Calculated properties

According to r2SCAN+rVV10, La-doped polar orthorhombic HfO2 (Pca2₁) with La on 6.25% of cation sites and charge-compensating vacancies on 1.56% of O sites (Hf30La2O63 SQS (one configuration), (111) film strained biaxially by -3%, collective polarization reversal, anions crossing the cation planes, Pbcm-mediated) has a mean travel of the anions relative to the cations of 0.642 Å and an effective charge of an anion over its travel of -2.04 e.
At the r2SCAN+rVV10 level, SiH2Cl2 adsorbed on GaN(0001), with three F for every four top Ga atoms (coverage 0.95 per nm², intact) (remark: not checked against measurements; the slab has an unscreened polarization field; at best metastable, as a reacted form is lower in r2SCAN+rVV10; a bond of the surface opens) shows an adsorption energy (negative if bound) of -1.41 eV.
At the HSE06 (relaxed in HSE06) + transition-state theory with r2SCAN prefactors level, interstitial hydrogen in amorphous indium tin zinc oxide (In:Sn:Zn = 4:1:1) (average over sites) (remark: a learned potential made the glass; not checked against measurements; leaves out hops that are too fast for the theory, which lowers the mean) shows a log10 of the lowest-barrier hop's rate per second (charge +1, the proton moves to another O, at 400 °C) of 9.2.
According to harmonic transition-state theory on optB88-vdW//rev-vdW-DF2, cyclo[CH2CH2CH2CH2CHCH]_ads → cyclo[CH2CH2CH2CHCHCH]_ads + H_ads at the Al/Ru-terminated RuAl(110) surface (remark: the same calculation in rev-vdW-DF2 missed its lab check on barriers) has a log10 of the forward rate constant in s⁻¹ (200 °C) of 10.8, a log10 of the forward rate constant in s⁻¹ (300 °C) of 11.2, a log10 of the forward rate constant in s⁻¹ (400 °C) of 11.4, a log10 of the backward rate constant in s⁻¹ (300 °C, per site at unit coverages) of 7.8 and a log10 of the reaction probability per collision from the gas (300 °C) of 0.0.
According to r²SCAN, an O atom (bonded to 2 Ga and 1 Zn; 3.93 Å from the defect) at interstitial H (charge +1; as a hydroxyl; nearest metals Ga at 2.2 Å, Ga at 2.4 Å, Ga at 2.6 Å, Ga at 3.1 Å and Zn at 3.3 Å) in a-Ga-Zn-O (cation ratio Ga:Zn = 2:1) (remark: such values missed their lab check; a learned potential made the glass) has a quadrupole coupling C_Q of ¹⁷O of 5.31 MHz and a field-gradient asymmetry η of 0.71.
At the harmonic transition-state theory on rev-vdW-DF2 level, the reaction Ru(CH2CHCH2)2(cod)* → Ru(CH2CHCH2)2* + cod* on Ru(0001) precovered with 7.5 NH per nm² (1.59 nm² cell, cod: 1,5-cyclooctadiene) (remark: this method missed its lab check on clean surfaces' barriers; the layer has a lower arrangement that the search missed; may be too fast, as any rise to the separated fragments isn't counted) shows a log10 of the forward rate constant in s⁻¹ (200 °C) of -9.1, a log10 of the forward rate constant in s⁻¹ (300 °C) of -4.6, a log10 of the forward rate constant in s⁻¹ (400 °C) of -1.5 and a log10 of the reaction probability per collision from the gas (300 °C, if the layer doesn't block it) of -15.1.
According to r2SCAN with HSE06 band edges, the point defect Cr_i in Al5O12Y3 garnet (each chemical potential set to the energy per atom of the pure element) (remark: a lower state may be missing; an unsure finite-size correction; not checked against measurements) has a formation energy with Fermi level in mid gap of 3.09 eV and a most stable charge with Fermi level in mid gap of 3 e.
According to CCSD(T) with a fixed core hole on r2SCAN+rVV10 geometries, a Si atom (bonded to O and 3 C) of gaseous hydroxytrimethylsilane (SiMe3(OH)) (isolated molecule) has a core-level Si 2p3/2 binding-energy shift (relative to Si bonded to 4 H in gaseous SiH4) of -0.63 eV.
At the RPBE//r2SCAN+rVV10 level, the reaction Fe(CO)* + CO(g) → Fe(CO)2* at a top Fe atom (originally bonded to 5 Cl) on (10-14)-oriented FeCl2 surface (simulation cell with a 1.50 nm² cross-section parallel to the surface) (remark: not checked against measurements; another spin state is close in energy; its electronic state is in doubt) shows a reaction energy of the ligand's uptake of -0.20 eV.
At the HSE06 + a hydrogenic model with r2SCAN's band mass level, the point defect Cu_i in MgSe4Zn3 in P-43m (ordered phase of the alloy) (remark: a lower state may be missing; less sure for a partly filled d or f shell; the host's gap may be too narrow; this method missed its lab check) shows a transition level above valence band (+1/0) of 2.61 eV and a transition level below conduction band (+1/0) of 0.03 eV.
At the optB88-vdW//rev-vdW-DF2 level, CH3 adsorbed on Si-terminated CoSi2(111) precovered with 3.4 ethylcyclopentadienyl (EtCp) per nm² (1.49 nm² of surface per periodic cell) (remark: the same calculation in rev-vdW-DF2 missed its lab check on clean surfaces; the layer has a lower arrangement that the search missed; the clean surface's cell may differ in width) shows a change in adsorption energy from the clean surface (positive if weaker) of -0.03 eV.
According to G0W0@ωB97X-D3(BJ)//ωB97X-D3(BJ), gaseous OsCl4 (name: osmium tetrachloride) (remark: not checked against measurements; a ground state's spin is unsure) has a binding energy of occupied level 1 (counted from the highest, with levels of like energy grouped) of 10.3 eV, a binding energy of occupied level 2 (counted from the highest, with levels of like energy grouped) of 10.6 eV, a binding energy of occupied level 3 (counted from the highest, with levels of like energy grouped) of 11.2 eV, a binding energy of occupied level 4 (counted from the highest, with levels of like energy grouped) of 11.4 eV, a binding energy of occupied level 5 (counted from the highest, with levels of like energy grouped) of 11.6 eV and a binding energy of occupied level 6 (counted from the highest, with levels of like energy grouped) of 11.8 eV.